Zr2SSe3, sheet by r2SCAN → electron affinity 5.16 eV
TaRhCo4 (F-43m) by PBEsol+DMFT → largest lasting moment of a d shell in the paramagnet 0.556 μB, largest instantaneous moment of a d shell 1.532 μB, mass enhancement of the quasiparticles 1.771
Y2Mn2Ga2B (C2/m), -0.5% biaxial strain in the (100) plane by HSE06 → density of states within about 0.2 eV of the Fermi level 0.349 states/eV per atom, energy relative to the unstrained cell 0.501 meV/atom, mean in-plane stress, positive in tension -1.018 GPa
PNi2GaO6 (R3) by PBEsol → hole mass (harmonic mean over directions) 3.029 m_e, shear modulus (Hill average) 80.11 GPa, Young's modulus (Hill average) 213.0 GPa, elastic constant C11 366.0 GPa, elastic constant C12 172.7 GPa
NpBr3 (P63/m), +2.4% biaxial strain in the (0001) plane by LDA+U → largest spin moment on one atom 4.035 μB, energy relative to the unstrained cell 3.691 meV/atom, mean in-plane stress, positive in tension 0.919 GPa
C18H16Cl2N4Pd (P-1), at 0.5 GPa by HSE06+D3 (remark: doubtful) → hole mass (harmonic mean over directions) 5.762 m_e
CuGa4MnSe8 (R3m), under biaxial strain of +4.5% in the (0001) plane, other dimensions fixed by SevenNet-0 (machine-learned potential) → energy relative to the unstrained cell 37.44 meV/atom, mean in-plane stress, positive in tension 5.544 GPa
Nb2GaC MAX phase (P63/mmc), +0.5% uniaxial strain along [0001] by HSE06 → calculated band gap 0.00 eV
InHfTi2N4 (P2/m), under +4.5% shear between [001] and [010] by OFR2 → density of states within about 0.2 eV of the Fermi level 0.485 states/eV per atom
TiCr2AlC2 (P63/mmc) by PET-OMat-S (machine-learned potential) → volume 11.0 Å³/atom
InCrBF6 (P1), spiral magnetic structure, 120° turn angle by PBEsol → net moment 0.00 μB/atom
Co4CuSe8 (F-43m), (111) in-plane biaxial strain of -1% by GAM → density of states within about 0.4 eV of the Fermi level 0.701 states/eV per atom, energy relative to the unstrained cell 0.851 meV/atom, mean in-plane stress, positive in tension -0.657 GPa
chalcopyrite ZnSiP2, (001) in-plane biaxial strain of +0.8% by PBEsol → mean electron mass 0.35 m_e; vs lab value: unstrained ZnSiP2 (I-42d): electron mass = 0.11 m_e (300 K, Hall effect)
La4SiSbSe2 (Imma) by mBEEF → density of states within about 0.4 eV of the Fermi level 0.381 states/eV per atom
Mn2Fe3Zn4 (P-3m1), at 12 GPa by r2SCAN → density of states within about 0.2 eV of the Fermi level 0.378 states/eV per atom, spin polarisation near the Fermi level -30.88 %, largest spin moment on one atom 3.270 μB
CsLiLaRuO6 (F-43m) by r2SCAN → energy of formation -1.76 eV/atom
fluorite-type SnO2 by HSE06+BSE → refractive index at 589 nm with excitons 2.323; vs lab value: SnO2 (cassiterite, P42/mnm): refractive index = 2.03 (at 589 nm, mean index, natural mineral)
Cd3ZnS2Te2 (Pmm2) by LMBJ → mean electron mass 0.19 m_e
CoNi2Zn (P4/mmm) by r²SCAN+rVV10 (remark: doubtful: it relaxed to a cell whose proportions differ from the given one's by over 8%) → elastic constant C12 123.6 GPa, elastic constant C13 179.6 GPa, elastic constant C33 220.8 GPa, elastic constant C44 131.7 GPa, largest spin moment on one atom 2.040 μB, orbital moment of the most magnetic element 0.073 μB
CaMnO3 (Cmcm) by r2SCAN (remark: doubtful) → hole mass (harmonic mean over directions) 4.261 m_e
cubic Laves phase ZrCo2 by r2SCAN → lattice constant a 6.840 Å, density 8.679 g/cm³, mean distance to the nearest neighbour 2.558 Å, shortest distance from Co to its first shell of neighbours 2.418 Å, longest distance from Co to its first shell of neighbours 2.418 Å; vs lab value: a = 6.929 Å (C15), density = 8.46 g/cm³
InSbS3Se (P1) by HSE06 → bulk modulus 13 GPa
SnPbSi4CGe5 (R3), (0001) in-plane biaxial strain of +0.8% by PET-MAD-S 1.6 (machine-learned potential) → volume 21.7 Å³/atom
FePbSi (Ima2) by MACE-MPA-0 (machine-learned potential) (remark: not the ground state; without LO-TO splitting) → top optical phonon 196 cm-1